r2SCAN+rVV10 run on Si(100)-(2×1), with one F on each dimer atom, etch step (*Si)2SiF2 + Cl2(g) → (*Si)SiClF2 + *SiCl (Cl2 breaking the Si-Si back bond; once the site has reacted with 1 F2), 1.18 nm² cell (remark: the molecule's second half may instead land elsewhere or escape) finished: outward dipole moment of the cell with the products adsorbed, relative to the unreacted surface = -0.05 e Å